amorphous indium gallium zinc oxide with an atomic ratio of In:Ga:Zn = 4:2:3, O atom (neighbours In at 2.05 Å (which has 5 O), In at 2.06 Å (5 O), In at 2.14 Å (5 O); 2.54 Å from the defect) at an O vacancy with one H 3.5 Å away (charge -1; as H on metal; the missing O was bonded to 3 In and 1 Zn; the metals nearest to the vacant site are In at 1.9 Å, In at 2.2 Å, In at 2.2 Å, In at 2.4 Å and Zn at 2.9 Å) / HSE06 ΔSCF on r²SCAN geometries (remark: not checked against measurements; a learned potential made the glass; it may ionize in a larger cell; metals trap two of the electrons, and in HSE06 such forms are almost never as stable as charge +1; without the cell's charged background, about 0.2 eV higher per unit of positive charge) / O 1s core-level shift (CLS) from the mean O binding energy in the pristine film: -1.75 eV
w-AlN, zirconium dopant on an aluminum site next to a nitrogen vacancy, charge 0, spin 1, about Cs symmetry, nucleus: Zr with 4 N at 2.10 to 2.86 Å, part of the defect and with the most spin / PBEsol on HSE06 geometries (remark: hardly checked against measurements for such a metal; the orbital term is left out, and may be large; the isotropic part lacks core polarization) / b(⁹¹Zr) (axial hf coupling, A∥ = a + 2b): -6.55 MHz